Computed values

When a surface Mg atom (bonded to 5 O, and to Br of the adsorbate; 0.1 Å above the adsorbate-free surface's top heavy atom) beside reacted HBr (split into Br (on Mg) and H (on O)) on bare MgO(100) (coverage 0.71 per nm²) is calculated with PBEsol ΔSCF on r2SCAN+rVV10 geometries (remark: its lab check passed, but had no case like this; other products may be lower), the Mg 2p3/2 CLS relative to the substrate component is 0.68 eV.